orthorhombic AlCrO₂Zr₆ (Amm2) | HSE06 | cell volume per atom 16.7 Å^3/atom
SrH2S2 (P-3m1), neutral H vacancy, 45-atom cell, from the pure elements | vdW-DF-C09 (remark: doubtful: it includes the strain energy of another functional's geometry) | E_f 1.67 eV